Computed values

With PET-OMat-S (machine-learned potential), we obtain for trigonal ZnMg2S3 (P3m1, No. 156) a formation energy of -1.21 eV per atom.
With HSE06, we obtain for monoclinic Ni2AgS4 (P2/m, No. 10) (-2.4% biaxial strain in the (001) plane, other dimensions held) a density of states within about 0.4 eV of the Fermi level of 0.110 states/eV per atom.
Calculations on monoclinic Pb3Be3S2Se4 (Cm, No. 8) (+1.5% uniaxial strain along [010]) with GLLB-SC yield a theoretical band gap of 2.15 eV.
With MACE-MPA-0 (machine-learned potential), we obtain for BaLaN (P4/nmm) a volume of 34.6 Å³ per atom.